Computed values

With r2SCAN+U+rVV10, we obtain for MnNpI6 (P-31m) a field gradient Vzz (Mn) of -0.38 ×10²¹ V/m², a field gradient's asymmetry (Mn) of 0.03, a quadrupole coupling size (Mn) of 3.03 MHz, a highest NQR line (Mn) of 0.909 MHz, a field gradient Vzz (I) of -21.8 ×10²¹ V/m² and a field gradient's asymmetry (I) of 0.62. With r2SCAN meta-GGA, we obtain for Sc6Ru5Al (Immm) an electrons per atom (filled shells, Sc 3d) of 1.8, a band centre from the Fermi level (filled shells, Sc 3d) of -1.87 eV, an electrons per atom (filled shells, Ru 4d) of 7.6, a band centre from the Fermi level (filled shells, Ru 4d) of -1.80 eV, an electrons per atom (filled shells, Al 3p) of 2.5 and a band centre from the Fermi level (filled shells, Al 3p) of -2.29 eV. Calculations on HfCrFe (Imma) with r2SCAN meta-GGA yield a field gradient Vzz (Hf) of 2.69 ×10²¹ V/m², a field gradient's asymmetry (Hf) of 0.54, a quadrupole coupling size (Hf) of 219 MHz, a highest NQR line (Hf) of 45.5 MHz, a field gradient Vzz (Cr) of -2.90 ×10²¹ V/m² and a field gradient's asymmetry (Cr) of 0.08. Calculations on Sr3Ce2HfN6 (C2/m) with r2SCAN meta-GGA yield a mean Bader charge (Sr) of 1.42 e, a mean Bader charge (Ce) of 1.99 e, a mean Bader charge (Hf) of 2.35 e and a mean Bader charge (N) of -1.77 e. Calculations on Li2VF5·H2O (P-1) with r2SCAN+U yield a quadrupole coupling size (O) of 7.64 MHz and a highest NQR line (O) of 2.10 MHz. With r2SCAN meta-GGA, we obtain for ScMg4Pt5 (P4/mmm) an interband ε2 (3 eV) of 7.5 and an interband ε2 (5 eV) of 7.5. With r2SCAN shifted to the HSE06 gap, we obtain for zinc hydroxyphosphate (Zn2(PO4)(OH)) (Pnnm) an onset of direct absorption at 1 per μm of 5.95 eV, a calculated onset above band gap of 0.79 eV, an onset of direct absorption at 10 per μm of 7.28 eV, a direct absorption at 589 nm of 0.00 per μm and an efficiency of an ideal solar cell 0.5 μm thick by direct absorption of 0.0 %. With r2SCAN meta-GGA, we obtain for AgIn2Ga2 (Ibam) a field gradient Vzz (Ag) of 2.69 ×10²¹ V/m², a field gradient's asymmetry (Ag) of 0.22, a field gradient Vzz (In) of -3.83 ×10²¹ V/m², a field gradient's asymmetry (In) of 0.63, a quadrupole coupling size (In) of 71.5 MHz and a highest NQR line (In) of 11.5 MHz.